First-principles data

## amorphous SiO2 with 4.1 OH per 100 Å² of surface, reaction [C4H7O2]* + Hf(NMe2)4 → NMe2* + [C4H7O2]Hf(NMe2)3 (Hf(NMe2)4 = tetrakis(dimethylamido)hafnium) at a full inhibitor layer of butanoic acid (bound by nPrCOOH + OH* → C4H7O2* + H2O; 3.4 per nm²), 1.45 nm² periodic slab model
optB88-vdW//r2SCAN+rVV10 results
remark: not checked against measurements; an unconfirmed saddle; one patch of a glass that a learned potential made; the slab has a lower form
saddle-point energy relative to the isolated reactants: 0.31 eV
surface reaction barrier starting from the adsorbed state: 1.49 eV

## the reaction CH3NC(CH3)NC* → CH3CNCH3* + CN* on Cu(111)
optB88-vdW//rev-vdW-DF2 results
remark: not checked against measurements
reaction energy for separately adsorbed reactants and products: 0.26 eV

## 4H-carborundum, Al substituting for Si next to a vacancy on the C sublattice, 4H polytype, charge 0, spin 1/2, on the hexagonal site of C and the quasi-cubic site of Si, about Cs symmetry, nucleus: Si with 4 C at 1.88 to 1.89 Å, 6.27 Å from the atom with the most spin, mean of 2 alike
DFT-HSE06 results
remark: the isotropic part lacks core polarization
smallest-magnitude principal value of the ²⁹Si hyperfine tensor: -14.2 MHz
middle principal silicon-29 HFC value by magnitude: -14.6 MHz
²⁹Si principal hyperfine coupling constant of largest magnitude: -17.8 MHz

## first transition state in the aqueous cleavage of the Si-N bond of Si(OH)3-N(SiH3)2 (a cluster model of silicon nitride) by F⁻ with NH4⁺, 3 further explicit waters, etchant at 1 mol/L, its parts already together, associative path; at this point: Si-F forms
ωB97M-V/SMD//B3LYP-D4 results
Wiberg bond order (WBO) of the silicon–nitrogen bond to the leaving group: 0.72
IAO partial charge of the central Si: 1.86 e
IAO charge on the leaving N: -1.34 e
Wiberg bond index of the forming Si–F bond: 0.21

## interstitial Co in a-SiCN:H with 39 at.% H, q = +2, average of the lowest-energy sites of the cells
DFT-r2SCAN results
remark: this method missed its lab check; the glass is a bond-switching model
d_NN of Co: 1.82 Å

## diplatinum silicide (space group I4/mmm), vacancy on the Pt sublattice
PBEsol + transition-state theory with r2SCAN vibrations results
remark: the same calculation in r2SCAN missed its lab check on diffusion in compounds
log10 of the defect diffusivity in the basal plane in cm²/s at 300 °C: -13.3

## columnar-ordered Sc-substituted wurtzite GaN (Sc on 25% of cation sites, filled columns parallel to the c axis), relaxed lattice, Ga36Sc12N48 simulation cell, single ferroelectric domain
DFT (LDA) results
remark: not checked against measurements
C11: 304 GPa
C12: 147 GPa
C13: 123 GPa
C33: 287 GPa
C44: 79 GPa

## amorphous MoO3 with 4.1 OH/nm² (model of the native oxide on Mo), reaction Hacac → acac* + H* (by O-H scission; Hacac = acetylacetone (enol)), 1.46 nm² supercell, gas pressure 10 Pa
transition-state theory on rev-vdW-DF2//r2SCAN+rVV10 results
remark: this method missed its lab check on sticking probabilities; a structure isn't fully relaxed; one patch of a glass that a learned potential made; with estimated vibrations
log10 k_fwd (k_fwd in s⁻¹, adsorbed reactant) at 250 °C: 9.6

## indium monoarsenide, Na at an interstitial site
HSE06 + a hydrogenic model with r2SCAN's band mass results
remark: a lower state may be missing; spin-orbit coupling matters here, and is left out; this method missed its lab check
ε(+1/0) − E_v: 0.43 eV
E_c − ε(+1/0): 0.00 eV

## wurtzite GaN (space group P63mc), As on N's site, charge +1, 1 unpaired electron, no free-carrier scattering, 1e20 defects/cm³, averaged over directions
r2SCAN + T-matrix and Boltzmann transport results
remark: this method missed its lab check on dopants that give free carriers; the defect's scattering is probably a little low; leaves out scattering by the defect's spin or reorientation; rough, as its electronic state depends on the k-points; sensitive to a small gap between the defect's levels
phonon thermal conductivity at 300 K with defect-induced force-constant changes but no mass difference: 101 W/m·K

## SiGe (F-43m) with Bi on 3.12% of the Si sites (7.3×10²⁰ cm⁻³), ordered alloy, periodic array of neutral dopants, at the undoped r2SCAN lattice, no spin-orbit coupling
DFT-r2SCAN results
remark: the same calculation in HSE06 missed its lab check; the mass is rough, as the band is strongly mixed
conduction-electron optical mass m_opt: 0.395 mₑ
ω_p (unscreened): 1.60 eV

## OH adsorbed on Ru/Si-terminated CsCl-type RuSi(110), periodic surface cell of 0.97 square nanometres
RPBE//rev-vdW-DF2 results
remark: not checked against measurements; the surface itself rearranges
mean energy of formation per adsorbate from H2O(g) and H2(g) at 14.4 per nm²: 0.17 eV

## protonolysis reaction RuCl4(g) + CH3OH(g) → Ru(CH3O)Cl3(g) + HCl(g)
PW6B95-D3(BJ)//ωB97X-D3(BJ) results
remark: the same calculation in ωB97M-V missed its lab check on transition metals' reaction enthalpies; a ground state's spin is unsure
298 K reaction enthalpy: 25.1 kJ/mol

## amorphous InGaZnO4 of low density (4.75 g/cm³), H atom (neighbours Ga at 1.58 Å (which has 3 O), In at 2.43 Å (5 O); nearest O at 2.68 and 2.68 Å) at an O vacancy holding one H (charge +1; as H on metal; the missing O was bonded to 1 In, 2 Ga and 1 Zn; nearest metals Ga at 1.9 Å, Ga at 2.2 Å, In at 2.3 Å, Zn at 2.5 Å and Ga at 3.0 Å)
LAK on r2SCAN geometries results
remark: such values missed their lab check, which had only other elements; a learned potential made the glass
C_Q(²H): 0.079 MHz
electric-field-gradient (EFG) asymmetry η: 0.14

## dissociative electron ionisation of an isolated FeI2(CO)4 molecule giving neutral FeI(CO)4, I⁺ and 2 outgoing electrons
B2GP-PLYP-D3(BJ)//ωB97X-D3(BJ) results
remark: not checked against measurements; includes a large, rough spin-orbit shift
thermochemical onset at 0 K: 11.31 eV

## half-monolayer (2×1) phase of O in triply coordinated sites on Mo(110), O atom (bonded to C and Hf; one of 2 alike) of intact adsorbed Hf(OMe)4, surface concentration Γ = 0.89 nm⁻²
r2SCAN on r2SCAN+rVV10 geometries results
atoms-in-molecules (AIM) charge on O in the ground state: -1.21 e
spread of the O 1s initial-state shifts across like atoms (highest minus lowest): 0.11 eV